- PdPtSb₂ (P3̄m1): DFT-HSE06 calculated band gap 0.00 eV
- GeSbSe (C2/m), sheet, 1 layer: r2SCAN+rVV10 electron affinity 4.25 eV
- Y₃Zn₂Al₃ (Cmcm), neutral Al-on-Zn antisite, supercell size: 48 atoms, reference: pure elements: MACE-MPA-0 (machine-learned potential) formation energy -0.09 eV
- LaYAl₂ (Fm3̄m), neutral B interstitial, supercell size: 32 atoms, reference: pure elements: DFT-PBEsol formation energy 1.05 eV